We ran r2SCANh on stannite Cu2HgSiTe4 (#121) and found that its theoretical largest energy gap near the Fermi level is 0.830 eV and its theoretical occupied-unoccupied gap is 0.830 eV. We ran DD-RSH-CAM on C on the N site (site 1 of 4) in GaAl6N7 (#44) (x_C = 7.14%) (remark: doubtful) and found that its theoretical largest energy gap near the Fermi level is 2.205 eV. When Zn substituting for Ag (3-fold site) in Ag4TeO4S (P213) (1 in 16) is calculated with hybrid DFT (HSE06) (remark: doubtful: the moment doesn't fit the electron count, so bands are partly filled on this k-mesh), the theoretical largest energy gap near the Fermi level is 1.322 eV, the theoretical occupied-unoccupied gap is 0.000 eV, the total spin moment per cell is 0.750 Bohr magnetons and the maximum spin magnetic moment on a single atom is 0.105 Bohr magnetons. When Al on the Zn site in Zn2SiO5 (#8) (1-in-8 replacement) is calculated with hybrid DFT (HSE06), the theoretical largest energy gap near the Fermi level is 3.538 eV, the theoretical occupied-unoccupied gap is 3.538 eV, the total spin moment per cell is 1 Bohr magnetons and the maximum spin magnetic moment on a single atom is 0.501 Bohr magnetons.